Calculated properties

compound  symmetry  system  functional  result
hexagonal Zn3Ni2La(21-30) surface  P6/mmm, no. 191  non-spin-polarized  r²SCAN  specific surface energy 1.29 J/m²
monoclinic HfSm2N3  C2/c, no. 15  -  r²SCAN  bulk modulus 185 GPa